DFT results

Formula; Symmetry; Case; Method; Remark; Average electron effective mass [m_0]
Mo2W2S7Te; P3m1; uniaxial ε_[11-20] = +1.6%, ε⊥ = 0; r2SCAN+D3(BJ); doubtful: the gap is so narrow that the bands may be inverted; 0.42
BAlN2; Pca21; -; TPSS; -; 0.68
AgInGeSe4; I-4; -; PBEsol; -; 0.09
C2H6Cl5TaS; Cmc21; -; r2SCAN+rVV10; doubtful; 4.33
Gd2CN2O2; P-3m1; (0001) in-plane biaxial strain of +1.5%; PBEsol; doubtful; 6.46
MgZn6S6Se; R3m; (0001) in-plane biaxial strain of -2%; r2SCAN; -; 0.20
C6H6F8O6; C2/c; at 2 GPa; r2SCAN+D3(BJ); -; 2.90
BaReF6; R-3m; -; HSE06; -; 3.79
C26H16O2; P21/c; -; rVV10; doubtful: the cell isn't fully relaxed; 1.31
BeMg3S4; I-42m; -; r2SCAN; -; 0.43
Al6Si5; R-3c; in the unit cell of Al6Ge5; LMBJ; -; 0.28
In2AlGaSe6; R3m; uniaxial ε_[11-20] = +1.5%, ε⊥ = 0; rev-vdW-DF2; -; 0.10
C10H12N2O8S2; P-1; -1% biaxial strain in the (001) plane; r2SCAN+D3(BJ); doubtful; 4.48
Ca2CdO3; Immm; -; r2SCAN; -; 0.36
monoclinic benzene (C6H6); P21/c; -3% biaxial strain in the (001) plane; mTASK; -; 2.14
C12H36Cl12O6S6Tc3; P-1; at 3 GPa; LDA; doubtful; 4.06
Pb3MgSe4; R-3m; +0.75% uniaxial deformation along [1-100]; PBEsol; doubtful: the gap is so narrow that the bands may be inverted; 0.21
C10H10Cl2HgN6O2; P-1; at 1.5 GPa; r2SCAN+rVV10; -; 5.21
TlRbK2Cl4; P2/m; -; WC; -; 0.66
ordered Mg0.875Zn0.125O; R-3m; -; mBJ; -; 0.61
HfGeSi2O8; P3; (0001) in-plane biaxial strain of +1.6%; r2SCAN; -; 0.62
LiFeO3; R-3; -; PBEsol; -; 2.61
urea phase IV (CH4N2O); -; at 0.5 GPa; r2SCAN+D3(BJ); doubtful; 1.91
Pb3Nb2O8; R-3m; -; HSE06; -; 1.48